Calculated properties

[TASK on r2SCAN geometries] gallium-doped germanium (Fd-3m) with a substitutional dopant concentration of 2.0×10²⁰ cm⁻³ (0.463 at.%), periodic arrangement of neutral dopant atoms, undoped bulk r2SCAN cell dimensions, without spin-orbit coupling, E_CBM evaluated at L (remark: not checked against measurements): Fermi velocity relative to that of the undoped band, corrected for supercell zone folding = 1, spectral weight of the unfolded band at the Fermi surface = 97 %, projection of the band onto Ga atoms at the Fermi surface = 1.0 %, pre-doping band weight on the replaced atom at EF = 0.5 %
[HSE06 on r2SCAN+rVV10 geometries] hexagonal 2H-WS2 (P63/mmc) with W sites 4.17% occupied by Nb (7.7×10²⁰ dopants/cm³), layered bulk, periodic dopants (q = 0), undoped r2SCAN+rVV10 cell, w/o SOC (remark: not checked against measurements): Fermi velocity relative to that of the undoped band, corrected for supercell zone folding = 1.02, spectral weight of the unfolded band at the Fermi surface = 91 %, projection of the band onto Nb atoms at the Fermi surface = 6.2 %, pre-doping band weight on the replaced atom at EF = 2.9 %
[r2SCAN] Si:Bi (Fd-3m, 3.12 at.% substitutional, N_Bi = 1.5×10²¹ cm⁻³), neutral dopants on a regular lattice, r2SCAN cell of the dopant-free crystal, SOC off (remark: not checked against measurements): Fermi velocity relative to that of the undoped band, corrected for supercell zone folding = 1.01, spectral weight of the unfolded band at the Fermi surface = 90 %, projection of the band onto Bi atoms at the Fermi surface = 8.4 %, pre-doping band weight on the replaced atom at EF = 3.1 %
[TASK on r2SCAN geometries] SnO2 (P42/mnm) with a substitutional fluorine concentration of 1.1×10²¹ cm⁻³ (2.08% of the oxygen positions), neutral dopants on a regular lattice, r2SCAN cell of the dopant-free crystal, SOC off (remark: not checked against measurements): Fermi velocity relative to that of the undoped band, corrected for supercell zone folding = 0.99, spectral weight of the unfolded band at the Fermi surface = 98 %, projection of the band onto F atoms at the Fermi surface = 0.8 %, pre-doping band weight on the replaced atom at EF = 0.9 %
[LAK on r2SCAN geometries] 3C-SiC (F-43m) with P on 0.926% of the C sites (4.5×10²⁰ cm⁻³), periodic array of neutral dopants, at the undoped r2SCAN lattice, no spin-orbit coupling (remark: not checked against measurements): Fermi velocity relative to that of the undoped band, corrected for supercell zone folding = 1, spectral weight of the unfolded band at the Fermi surface = 92 %, projection of the band onto P atoms at the Fermi surface = 1.5 %, pre-doping band weight on the replaced atom at EF = 0.2 %
[LAK on r2SCAN geometries] 3C-SiC (F-43m) with As on 3.7% of the C sites (1.8×10²¹ cm⁻³), periodic array of neutral dopants, at the undoped r2SCAN lattice, no spin-orbit coupling (remark: not checked against measurements): Fermi velocity relative to that of the undoped band, corrected for supercell zone folding = 1.01, spectral weight of the unfolded band at the Fermi surface = 88 %, projection of the band onto As atoms at the Fermi surface = 3.2 %, pre-doping band weight on the replaced atom at EF = 1.1 %
[TASK on r2SCAN geometries] Al-doped Si3Ge (P-4m2, 1.5×10²¹ cm⁻³, 4.17% of Si sites substituted), ordered alloy, periodic array of neutral dopants, site beside 2 Si and 2 Ge, at the undoped r2SCAN lattice, site symmetry mm2, no spin-orbit coupling (remark: not checked against measurements; another form is close in energy, and other methods may prefer it): Fermi velocity relative to that of the undoped band, corrected for supercell zone folding = 0.98, spectral weight of the unfolded band at the Fermi surface = 81 %, projection of the band onto Al atoms at the Fermi surface = 5.1 %, pre-doping band weight on the replaced atom at EF = 2.8 %
[TASK on r2SCAN geometries] β-phase Ga2O3 (C2/m) doped on O sites to F/(F + O) = 1.11 at.% (6.3×10²⁰ F atoms/cm³), ordered array of neutral impurities, 3 nearest-neighbor Ga of which 1 tetrahedral, pure host's r2SCAN lattice, local symmetry Cs, spin-orbit coupling neglected (remark: not checked against measurements; another form is close in energy, and other methods may prefer it): Fermi velocity relative to that of the undoped band, corrected for supercell zone folding = 1, spectral weight of the unfolded band at the Fermi surface = 99 %, projection of the band onto F atoms at the Fermi surface = 0.4 %, pre-doping band weight on the replaced atom at EF = 0.5 %
[r2SCAN] InP (F-43m) with Se on 6.25% of the P sites (1.2×10²¹ cm⁻³), periodic array of neutral dopants, at the undoped r2SCAN+rVV10 lattice, no spin-orbit coupling (remark: not checked against measurements): Fermi velocity relative to that of the undoped band, corrected for supercell zone folding = 1, spectral weight of the unfolded band at the Fermi surface = 88 %, projection of the band onto Se atoms at the Fermi surface = 4.2 %, pre-doping band weight on the replaced atom at EF = 2.6 %
[LAK on r2SCAN geometries] hexagonal GaN (P63mc) with Sn substituting for 6.25% of the Ga atoms (2.7×10²¹ cm⁻³), neutral dopants on a regular lattice, r2SCAN cell of the dopant-free crystal, SOC off (remark: not checked against measurements): Fermi velocity relative to that of the undoped band, corrected for supercell zone folding = 0.87, spectral weight of the unfolded band at the Fermi surface = 72 %, projection of the band onto Sn atoms at the Fermi surface = 15 %, pre-doping band weight on the replaced atom at EF = 2.3 %
[LAK on r2SCAN geometries] F-43m SiGe containing 3.7×10²⁰ cm⁻³ of Tl_Ge defects (1.56% of Ge sites), atomically ordered alloy, neutral dopants on a regular lattice, r2SCAN cell of the dopant-free crystal, SOC off (remark: not checked against measurements): Fermi velocity relative to that of the undoped band, corrected for supercell zone folding = 0.91, spectral weight of the unfolded band at the Fermi surface = 72 %, projection of the band onto Tl atoms at the Fermi surface = 7.8 %, pre-doping band weight on the replaced atom at EF = 0.9 %
[HSE06 on r2SCAN geometries] P-substituted 3C-SiC (F-43m) at a doping level of 1.8×10²¹ atoms/cm³ (3.7% of C lattice positions), neutral dopants on a regular lattice, r2SCAN cell of the dopant-free crystal, SOC off (remark: not checked against measurements): Fermi velocity relative to that of the undoped band, corrected for supercell zone folding = 1.01, spectral weight of the unfolded band at the Fermi surface = 96 %, projection of the band onto P atoms at the Fermi surface = 3.6 %, pre-doping band weight on the replaced atom at EF = 1.2 %
[r2SCAN on r2SCAN+rVV10 geometries] 2H-WSe2 (P63/mmc) with P on 1.56% of the Se sites (5.0×10²⁰ cm⁻³), bulk layered crystal, periodic array of neutral dopants, at the undoped r2SCAN+rVV10 lattice, no spin-orbit coupling (remark: not checked against measurements): Fermi velocity relative to that of the undoped band, corrected for supercell zone folding = 0.90, spectral weight of the unfolded band at the Fermi surface = 72 %, projection of the band onto P atoms at the Fermi surface = 5.7 %, pre-doping band weight on the replaced atom at EF = 0.4 %
[r2SCAN] boron-doped germanium (Fd-3m) with a substitutional dopant concentration of 8.1×10²⁰ cm⁻³ (1.85 at.%), periodic arrangement of neutral dopant atoms, undoped bulk r2SCAN cell dimensions, without spin-orbit coupling, E_CBM evaluated at L (remark: not checked against measurements): Fermi velocity relative to that of the undoped band, corrected for supercell zone folding = 0.99, spectral weight of the unfolded band at the Fermi surface = 99 %, projection of the band onto B atoms at the Fermi surface = 1.4 %, pre-doping band weight on the replaced atom at EF = 1.9 %
[LAK on r2SCAN geometries] monoclinic β-Ga2O3 (C2/m) with 5.56% of the O atoms replaced by Cl (3.2×10²¹ cm⁻³), periodic array of neutral dopants, site beside 3 Ga (1 of them tetrahedral), at the undoped r2SCAN lattice, no spin-orbit coupling (remark: not checked against measurements): Fermi velocity relative to that of the undoped band, corrected for supercell zone folding = 0.94, spectral weight of the unfolded band at the Fermi surface = 86 %, projection of the band onto Cl atoms at the Fermi surface = 2.5 %, pre-doping band weight on the replaced atom at EF = 3.2 %
[HSE06 on r2SCAN geometries] 1.3×10²¹ cm⁻³ Ga-doped SiC (polytype 4H, P63mc, Si-site dopant fraction 2.78%), periodic supercell, dopant charge state q = 0, h site next to 4 C, undoped r2SCAN cell parameters, site point group 3m, SOC not included (remark: not checked against measurements; another form is close in energy, and other methods may prefer it; the mass is rough, as the band is strongly mixed): Fermi velocity relative to that of the undoped band, corrected for supercell zone folding = 0.99